Simulation summary

Q: What does r²SCAN+SOC give for PtAgHg3Cu3 in Pmmm (remark: doubtful: it includes the strain energy of another functional's geometry)?
A: The formation enthalpy is 0.1 eV/atom.

Q: What does PET-OMat-S (machine-learned potential) give for WMn2Ga in P4/mmm (remark: without LO-TO splitting)?
A: The highest optical phonon frequency at Γ is 285 cm-1.